Computed values

## Ir(C3H4N2)(OH)(H2O)4²⁺ (aq), octahedral, singlet, ligand bound by 1 ring N, protonated at ring N; ligand, in any protonation state: pyrazole
B3LYP-D4/C-PCM with no outer waters results
Ir–N(ring) distance: 2.009 Å
Ir–OH bond length: 2.005 Å
shortest Ir–OH2 bond length: 2.063 Å
longest Ir–O(aqua) distance: 2.132 Å